DFT results

We ran GGA-PBEsol on BaSrCa4SeTe5 in Cm (1 + 1 superlattice) (remark: doubtful) and found that its electron effective mass m* is 0.34 m_0.
When monoclinic InAlGa₂PAs₃ in Pm, monoclinic (1 + 1 superlattice) is calculated with HSE, the electron effective mass m* is 0.09 m_0.
We ran GGA-PBEsol on monoclinic Ga₄P₂SbAs in Pm, monoclinic (2 + 2 superlattice) (remark: doubtful: the gap is so narrow that the bands may be inverted) and found that its electron effective mass m* is 0.13 m_0.
We ran r2SCAN+D3(BJ) on rhombohedral HgCN₂ in R3̄m, rhombohedral and found that its electron effective mass m* is 0.49 m_0.
When BaHOCl in P63mc is calculated with r²SCAN, the electron effective mass m* is 0.44 m_0.
We ran AM05 on IrSnS in P21/c and found that its electron effective mass m* is 1.69 m_0.
We ran rev-vdW-DF2 on InSH in Pm and found that its electron effective mass m* is 0.31 m_0.
We ran AK13 on orthorhombic rubidium silver gold carbide Rb₂AgAuC₄ in Pmmm, orthorhombic (1 + 1 superlattice) and found that its electron effective mass m* is 0.51 m_0.
When trigonal Mg₂SrBaP₂H₂ in P3m1, trigonal (1 + 1 superlattice) is calculated with LDA, the electron effective mass m* is 0.37 m_0.
We ran r²SCAN on rhombohedral CuSiAsS in R3m, rhombohedral and found that its electron effective mass m* is 0.25 m_0.
When hexagonal cesium potassium barium antimonide CsKBa₂Sb₂ in P6̄m2, hexagonal (2 + 2 superlattice) is calculated with HSEsol, the electron effective mass m* is 0.28 m_0.
When 3R-ScAgO₂ is calculated with LDA, the electron effective mass m* is 0.58 m_0.
We ran GGA-PBEsol on orthorhombic cesium barium strontium antimonide Cs₂BaSrSb₂ in Pccm, orthorhombic (1 + 1 superlattice) and found that its electron effective mass m* is 0.24 m_0.
When triclinic In₂SeSH₂ in P1, triclinic (1 + 1 superlattice) is calculated with r2SCAN+D3(BJ), the electron effective mass m* is 0.30 m_0.
When trigonal calcium magnesium selenide CaMg₂Se₃ in P3̄m1, trigonal is calculated with HSE, the electron effective mass m* is 0.36 m_0.
When orthorhombic Ga₂ZnSe₂S₂ in Cmm2, orthorhombic (1 + 1 superlattice) is calculated with HLE17, the electron effective mass m* is 0.23 m_0.